Calculations on Ag_C in hexagonal V2AlC (#194) with optB86b-vdW on r2SCAN geometries (remark: not checked against measurements) yield a solution energy (against bulk Ag and diamond) of 7.81 eV.
With r2SCAN on r2SCAN+rVV10 geometries, we obtain for a W atom (in C5O5W; bonded to 5 C, and to Ti of the surface) of the adsorbed product of the step W(CO)6 → W(CO)5* + CO* on clean TiN(100) slab (at a coverage of 0.86/nm²) (remark: the program warned about the relaxation's electronic state; the product may have lower forms) a Bader charge of W (ground state) of 1.38 e, a Bader charge of W (with the core hole, counting its charge) of 1.05 e and an adsorbate's gain of Bader electrons with the core hole (which overstates the charge transfer) of 0.64.
With CCSD(T)//ωB97X-D3(BJ), we obtain for the gas-phase DEA channel NbF5(AsH3) + e⁻ → NbF5⁻ + AsH3 (remark: not checked against measurements) a thermochemical threshold energy at 0 K of -1.51 eV.
Calculations on the Ga_Si–C_Si center in 4H-SiC (most stable geometry for each charge state) with r2SCAN meta-GGA (remark: not checked against measurements) yield a relaxation volume (charge -1, Fermi level at the valence band top) of -5.5 Å³, a relaxation volume (charge -1, Fermi level at the conduction band bottom) of -5.8 Å³, a slope of the formation energy with tensile biaxial strain in the (001) plane (charge -1, Fermi level at the valence band top) of 184 meV/%, a slope of the formation energy with tensile strain under uniaxial stress along [100] (charge -1, Fermi level at the valence band top, minimum over orientations) of 70 meV/% and a slope of the formation energy with tensile strain under uniaxial stress along [100] (charge -1, Fermi level at the valence band top, maximum over orientations) of 75 meV/%.
Calculations on gaseous Ag(O2CH) (name: (formato)silver) with binary-encounter-Bethe (BEB) theory on G0W0 levels//ωB97X-D3(BJ) (remark: not checked against measurements) yield a total electron-impact ionization cross section at 70 eV of 11.1 Å², a total electron-impact ionization cross section at 100 eV of 11.3 Å², a total electron-impact ionization cross section at 200 eV of 9.69 Å², a total electron-impact ionization cross section at 500 eV of 6.10 Å² and a total electron-impact ionization cross section at 1000 eV of 3.80 Å².
With r2SCAN with semicore states, we obtain for an O atom (bonded to 1 In, 2 Ga and 1 Zn at 1.87 to 2.28 Å) in amorphous indium gallium zinc oxide with an atomic ratio of In:Ga:Zn = 1:3:6 (defect-free, melt-quenched sample 6) (remark: such values missed their lab check; a learned potential made the glass) a quadrupole coupling C_Q of ¹⁷O of -1.70 MHz.
With RPBE//r2SCAN+rVV10, we obtain for the reaction HCl(g) → Cl(surface) + 1/2 H2(g) on Cl-adsorbed InP(110) (θ = 10.9 Cl/nm², initially adsorbate-free surface) (in-plane supercell area: 1.47 nm2) (remark: r2SCAN+rVV10 missed its lab check on metals; a rebuilt layer, which a real surface needn't reach) a mean reaction energy (from zero up to this coverage) of -0.39 eV.
Calculations on a free-standing (101) film of 6 cation layers cut from tetragonal (P42/nmc) Hf0.5Zr0.5O2 (indexed on a 3.6 × 3.6 × 5.2 Å cell, Hf and Zr in alternate planes, bare, doped with 2 Sm for Hf and 1 O vacancy per 45 Å² cell, dopants in the middle layers) with r2SCAN+rVV10 (remark: not checked against measurements; the doped film is only metastable) yield a mean change on doping in the bond vectors of cation layer 1 (counted from the surface, mean of both faces) of 0.20 Å, a mean change on doping in the bond vectors of cation layer 2 (counted from the surface, mean of both faces) of 0.29 Å and a mean change on doping in the bond vectors of cation layer 3 (counted from the surface, mean of both faces) of 0.26 Å.